We ran the study of a defect (r²SCAN, against HSE06's band edges) on an oxygen-site vacancy in La₅Y₃O₁₂ (space group Pm, #6) and found that its mid-gap formation energy of an O vacancy at the oxygen-poor limit is -2.09 eV. When O vacancy in BaZnO2 (space group P3121) is calculated with the study of a defect (r²SCAN, against HSE06's band edges), the mid-gap formation energy of an O vacancy at the oxygen-poor limit is 0.94 eV.